crystal; symmetry; theory; result
AgSr2; I4/mcm, no. 140; r2SCAN; ρλ product along the least favorable axis 19.6 ×10⁻¹⁶ Ω m²
In11Y3; Immm, no. 71; r2SCAN; ρλ product along the least favorable axis 21.3 ×10⁻¹⁶ Ω m²
Bi3Rh; Pnma, no. 62; r2SCAN+rVV10; ρλ product along the least favorable axis 29.6 ×10⁻¹⁶ Ω m²
Bi2Sc2K2Se; I4/mmm, no. 139; r2SCAN+rVV10; ρλ product along the least favorable axis 102 ×10⁻¹⁶ Ω m²
Cu8Au3; C2/m; r2SCAN; ρλ product along the least favorable axis 8.91 ×10⁻¹⁶ Ω m²
IrMg3; P6_3/mmc, no. 194; r2SCAN; ρλ product along the least favorable axis 16.5 ×10⁻¹⁶ Ω m²
Ca3Ga8Al3; Immm; r2SCAN; ρλ product along the least favorable axis 23.9 ×10⁻¹⁶ Ω m²
InZr4Sc8; C2/m, no. 12; r2SCAN; "ρλ product along the least favorable axis 38.5 ×10⁻¹⁶ Ω m²; spin polarization of the current -3 %"
AlCuSrBa; R3m, no. 160; r2SCAN+rVV10; "ρλ product along the least favorable axis 50.3 ×10⁻¹⁶ Ω m²; spin polarization of the current -6 %"
Y6SiTe3S2; C2/m, no. 12; r2SCAN+rVV10; ρλ product along the least favorable axis 51.0 ×10⁻¹⁶ Ω m²
YNiZnSi2; I-4m2; r2SCAN; ρλ product along the least favorable axis 21.4 ×10⁻¹⁶ Ω m²
Pt5Fe; P-62m, no. 189; r2SCAN; "ρλ product along the least favorable axis 11.7 ×10⁻¹⁶ Ω m²; spin polarization of the current 27 %"